Calculated properties

Q: What does HSE06 give for a (100)-oriented surface of Cu1 S1 Sc1 Se1 [No. 12] (18.6 Å film)?
A: The surface energy is 0.32 J/m2.

Task: estimate the HSE12s result for P_S (site 1 of 4) in ordered Hf₀.₅Zr₀.₅NbS₄ [No. 12] (1 in 16).
Answer: density of states within about 0.4 eV of the Fermi level 0.291 states/eV per atom

Task: estimate the HSE06 result for a (101)-oriented surface of Fe5 Pd2 Pt3 [No. 123] (10.6 Å film).
Answer: theoretical band gap 0.00 eV

Task: estimate the DD-PBE0 result for neutral V_Cl in Cl1 H2 Lu1 O2 [No. 11] (24-atom cell).
Answer: theoretical widest gap near the Fermi level 4.363 eV, theoretical gap between filled and empty levels 1.695 eV, net spin moment of the cell 1 μB and largest spin moment on one atom 0.049 μB

Q: What does r²SCAN give for the (010) surface of HfTiN2 [Pmmn] (6.6 Å film)?
A: The mean distance to the nearest neighbour is 2.122 Å, the distance between the film's outermost nuclei is 4.516 Å and the shortest distance between two atoms is 2.007 Å.

Q: What does PBEsol give for ordered PbS₀.₇₅Se₀.₂₅ [No. 11]?
A: The formation energy is -0.55 eV/atom.

Q: What does PBEsol give for the (001) surface of BiInS3 [Pnma] (19.5 Å film)?
A: The electron affinity is 4.39 eV.

Task: estimate the r²SCAN result for Ag_Pd in Co1 Fe1 P2 Pd2 [No. 115] (1 in 8).
Answer: density of states within about 0.4 eV of the Fermi level 0.486 states/eV per atom

Task: estimate the MACE-MPA-0 (machine-learned potential) result for Ga2 Mo1 Ni3 [No. 123].
Answer: volume 12.6 Å³/atom

Q: What does PBEsol give for Au1 Mg4 Pd3 [No. 166]?
A: The bulk modulus is 102 GPa.

Q: What does HSE06 give for a (100)-oriented surface of As2 Ba2 Mg1 [No. 36] (4.5 Å film)?
A: The theoretical band gap is 1.50 eV.

Q: What does r²SCAN give for Pt_Al in corundum (aluminium oxide) (1 in 16)?
A: The lattice constant a is 4.802 Å, the lattice constant c is 13.10 Å, the mean distance from the doped site to its 6 nearest neighbours is 2.086 Å and the change in volume per atom is 2.809 %.

Q: What does HSE06 give for a (100)-oriented surface of Ir1 Pd3 Pt4 [No. 139] (7.8 Å film) (remark: doubtful: it includes the strain energy of another functional's geometry)?
A: The surface energy is 1.99 J/m2.

Q: What does HISS give for a (100)-oriented surface of Cd5 O1 S4 [No. 119] (6.1 Å film) (remark: doubtful: the cells may differ in a second way, such as a distortion that only some of them made, so their differences needn't come from the stated change)?
A: The theoretical smallest direct gap is 2.436 eV.

Task: estimate the HSE06 result for the (110) surface of W2Pt3Pd [Pmm2] (9.0 Å film).
Answer: density of states within about 0.2 eV of the Fermi level 0.380 states/eV per atom

Task: estimate the SCAN+rVV10 result for neutral Hᵢ in Co1 K2 N6 Na1 O12 [No. 202] (44-atom cell).
Answer: net spin moment of the cell 1.001 μB and largest spin moment on one atom 0.344 μB

Task: estimate the PBEsol result for Au2 Rh1 Zn5 [No. 69].
Answer: lattice constant a 5.617 Å, lattice constant b 5.629 Å, lattice constant c 14.57 Å, density 11.88 g/cm³, mean distance to the nearest neighbour 2.644 Å and mean distance from Rh to its 12 nearest neighbours 2.693 Å

Q: What does r2SCAN+SOC give for a (110)-oriented surface of Al1 La2 Mg1 [No. 225] (13.5 Å film)?
A: The density of states within about 0.2 eV of the Fermi level is 0.912 states/eV per atom.

Task: estimate the HISS result for Si substituting for As in Ba2As [Pnma] (1 in 8).
Answer: density of states within about 0.4 eV of the Fermi level 0.589 states/eV per atom

Task: estimate the vdW-DF3-opt2 result for S substituting for P (site 1 of 3) in Ga6NP3As2 [P1] (1 in 6).
Answer: theoretical gap between filled and empty levels 0.000 eV

Task: estimate the r²SCAN result for neutral V_P (site 1 of 3) in ordered InP₀.₃₇₅As₀.₅Sb₀.₁₂₅ [No. 160] (48-atom cell, from the pure elements).
Answer: formation energy 2.78 eV

Task: estimate the PBEsol+DMFT result for a (001)-oriented surface of Au1 Fe1 Pd3 [No. 15] (6.7 Å film).
Answer: largest lasting moment of a d shell in the paramagnet 3.067 μB and largest instantaneous moment of a d shell 3.146 μB

Task: estimate the r²SCAN result for neutral V_Mg (site 1 of 3) in Cd3 Mg3 Se4 Te2 [No. 1] (24-atom cell).
Answer: mean outward shift of the defect site's first shell of neighbours -0.099 Å and largest shift of a host atom 0.235 Å

Q: What does PBEsol give for RbScHgBr6 [P312] (remark: doubtful)?
A: The hole mass (harmonic mean over directions) is 2.900 m_e.